{"compound": "ZrSnSe4", "system": "sheet, on the lattice of ZrSnS4", "method": "AM05", "density of states within about 0.2 eV of the Fermi energy [states/eV per atom]": 0.208}
{"compound": "InSb₃Te₆", "space_group": "R3m, rhombohedral", "method": "PBE+D3(BJ)", "remark": "doubtful", "density of states within about 0.2 eV of the Fermi energy [states/eV per atom]": 0.084}
{"compound": "TiPt₂NiSi₄", "space_group": "Pm, monoclinic", "system": "-2% uniaxial strain parallel to [010]", "method": "PBE", "density of states within about 0.2 eV of the Fermi energy [states/eV per atom]": 0.583, "strain energy [meV/atom]": 1.853, "uniaxial stress σ (positive in tension) [GPa]": -1.861}
{"compound": "ScSn₃Ge₄", "space_group": "Pm3̄m, cubic", "method": "PBE", "remark": "doubtful", "density of states within about 0.2 eV of the Fermi energy [states/eV per atom]": 0.636}
{"compound": "CuNi3Al4", "space_group": "P4/mmm", "system": "on the lattice of PtNi3Al4", "method": "optB88-vdW", "density of states within about 0.2 eV of the Fermi energy [states/eV per atom]": 0.327}
{"compound": "KSrFe₄As₄", "space_group": "C2/m, monoclinic", "method": "PBE", "density of states within about 0.2 eV of the Fermi energy [states/eV per atom]": 0.802}
{"compound": "PdPtGeSi", "space_group": "Pmn21", "method": "PBE", "density of states within about 0.2 eV of the Fermi energy [states/eV per atom]": 0.268}
{"compound": "MnSnNSb", "space_group": "P3m1, trigonal", "method": "RPBE", "remark": "doubtful", "density of states within about 0.2 eV of the Fermi energy [states/eV per atom]": 0.266, "DOS spin polarization near E_F [%]": 22.39}
{"compound": "MoCoSi", "space_group": "P6̄2m, hexagonal", "system": "with the lattice vectors of MoCoGe", "method": "PBE", "density of states within about 0.2 eV of the Fermi energy [states/eV per atom]": 0.966, "DOS spin polarization near E_F [%]": -16.00, "largest local magnetic moment (spin contribution) [μ_B]": 0.787}
{"compound": "ZrSi₃C₂Ge₂", "space_group": "R3m, rhombohedral", "system": "at a pressure of 10 GPa", "method": "PBE", "remark": "doubtful", "density of states within about 0.2 eV of the Fermi energy [states/eV per atom]": 0.351}
{"compound": "HgLu₂O₄", "space_group": "I4/mmm, tetragonal", "method": "PBEsol", "density of states within about 0.2 eV of the Fermi energy [states/eV per atom]": 0.082}
{"compound": "TaS2", "system": "sheet", "method": "optB88-vdW", "density of states within about 0.2 eV of the Fermi energy [states/eV per atom]": 0.523, "average two-dimensional elastic modulus E_2D [N/m]": 94.90}